Formula; Symmetry; Functional; Result
FeMn3Pd3; P1; DFT (LDA); "density of states within about 0.4 eV of the Fermi level 1.071 states/eV per atom; largest spin moment on one atom 3.480 μB"
MgTiRh4Zn2; I-4m2, tetragonal; DFT-r2SCAN; volume 13.8 Å³/atom